First-principles data

the aqueous cleavage of the Si-Si bond of Si(OH)3-SiF3 (a cluster model of silicon) by HF (3 further explicit waters, etchant at 1 mol/L, associative path) was studied in LC-ωPBE-D3(BJ)/SMD//B3LYP-D4 (remark: this method missed its lab check), where its ΔG‡(25 °C, largest rise from reactants or any earlier minimum) equals 53.4 kJ mol⁻¹ and its log10(k_Eyring/s⁻¹) per bond at 25 °C with 1 mol/L etchant equals 3.4.

Within ωB97M-V with measured sublimation enthalpies and rev-vdW-DF2's formation energy of the solid, the reaction Ti(CH3)Cl3(g) + 7 SiH3Cl(g) → TiSi2(s) + 5 SiCl2(g) + 10 H2(g) + CH4(g) (remark: this method missed its lab check) is found to have a 298 K reaction enthalpy of 4.71 eV.

Substitutional Mo on the Zn site (Mo(Zn)) in MgZnO2 (Pmc2_1) (ordered alloy, under the most favorable growth conditions for the defect, Δμ_Mo = -0.15 eV and Δμ_Zn = -0.05 eV relative to the elemental phases) was studied in r²SCAN with HSE06 band edges (remark: the host itself is unstable; the chemical potentials are unsure; an unsure finite-size correction; not checked against measurements), where its defect formation energy of the +4 charge state for E_F at the valence band edge equals -5.41 eV, its defect formation energy of the +3 charge state for E_F at the valence band edge equals -4.99 eV, its defect formation energy of the +2 charge state for E_F at the valence band edge equals -3.65 eV and its E_form (E_F at midgap) equals 0.22 eV.

Within r²SCAN+rVV10, a C atom (in C3H9Si; bonded to 3 H and Si; one of 3 alike) of reacted SiMe3Cl (split into C3H9Si (on O) and Cl (on Ga)) on pristine (010) facet of β-phase Ga2O3 (coverage = 0.73/nm2) (remark: the surface is metastable, as it has a lower form; other products may be lower) is found to have a shortest C-H bond distance of 1.09 Å, a d_max(C–H) of 1.10 Å, a C-Si bond distance of 1.87 Å and a z coordinate relative to the highest non-hydrogen atom of the slab without adsorbate of 2.0 Å.

Within ωB97M-V//ωB97X-D3(BJ), gaseous La(NH2)(OEt) (name: amido(ethoxo)lanthanum) (remark: not checked against measurements) is found to have an electron affinity E(optimized neutral) − E(optimized anion) of 0.63 eV.

Within DFT (PBEsol), a single Al adatom at a close-packed step of Pt(100) (remark: the same calculation in r2SCAN+rVV10 missed its lab check on barriers) is found to have an upper-terrace diffusion barrier (hopping) of 1.274 eV, a hop barrier for an adatom attached at the step's foot, moving along the step of 0.785 eV, a barrier for adatom descent by rolling over the step edge, from the upper-edge site of 1.308 eV, an Ehrlich-Schwoebel (ES) barrier, hopping mechanism, as descent saddle minus terrace saddle of 0.195 eV, a step-descent barrier by exchange, from the upper step edge of 0.679 eV and an ESB for descent by exchange (descent transition state relative to terrace transition state) of -0.434 eV.

The reaction Pt(MeCp)Me3 → Pt(MeCp)Me2* + Me* (dissociative adsorption) on uncovered Cu(111) surface (periodic surface cell, 0.88 nm²) was studied in rev-vdW-DF2//r²SCAN+rVV10 (remark: r2SCAN+rVV10 missed its lab check on barriers; a higher saddle may lie on the way; crowded by its periodic images), where its ΔE‡ (from the adsorbed state) equals 0.14 eV, its E_TS relative to separated reactants equals -0.20 eV and its overall energy barrier (largest rise from any state to a later one) equals 0.14 eV.

Within DFT (r2SCAN), the complex formed by substitutional Zn on the Ga site and a vacancy on the Ga sublattice (Zn(Ga)–V(Ga)) in α-GaN (total spin moment of 2 μB in the 0 charge state and 3 μB in the -1 charge state, with a metastable structure in the 0 charge state) (remark: the same atoms are lower as another defect; may be a broken-symmetry spin state; the spin is unsure; from an extrapolated curve; such barriers missed their lab check, and real ones can be far lower) is found to have a classical barrier to hole trapping by the defect in charge state -1, from configuration-coordinate curves of 0.01 eV.

a subsurface N interstitial at the Rh(211) stepped surface (7 N adatoms per cell (9.9 nm⁻²), the most weakly bound one moved to its preferred site between 2.15 and 4.3 Å deep while the rest remain adsorbed) was studied in r²SCAN+rVV10 on rescaled rev-vdW-DF2 geometries (remark: the same calculation in rev-vdW-DF2 missed its lab check on pure metals; the slab may have a lower magnetic state; metastable, as a structure with another adatom moved lies lower; reference state: metastable, as a structure with two adatoms bonded lies lower), where its energy relative to adsorbed N equals 0.61 eV.

the reaction ScCp2Cl* → Sc(cyclo[CCHCHCHCH])CpCl* + H* on Al/Sc-terminated Al3Sc(111) precovered with 10.3 H per nm² (cell cross-section 2.03 nm^2) was studied in optB88-vdW//rev-vdW-DF2 (remark: the same calculation in rev-vdW-DF2 missed its lab check on clean surfaces' barriers), where its intrinsic activation energy of the surface step, from the adsorbed reactant equals 1.26 eV and its E_TS(covered) − E_TS(clean), both relative to the gas phase equals 0.73 eV.

A surface Ti atom (bonded to 5 N, and to Br of the adsorbate; level with the adsorbate-free surface's top heavy atom) beside adsorbed atomic Br on clean TiN(100) surface (coverage = 0.86/nm2) was studied in r²SCAN on r²SCAN+rVV10 geometries, where its Q_Bader of Ti (ground state) equals 1.90 e and its net Bader charge of the core-ionized titanium atom, core-hole charge included equals 1.52 e.

Within r²SCAN+rVV10, antipolar orthorhombic (Pbca) ZrO2 with Al on 12.5% of the cation sites and compensating vacancies on 3.12% of the O sites (clamped to the polar phase's (001) plane at -2% biaxial strain, in its own lowest orientation, one quasi-random Zr28Al4O62 cell) (remark: not checked against measurements; the polar phase is strongly distorted) is found to have a ΔE relative to the polar Pca2_1 film of 14.2 meV per formula unit.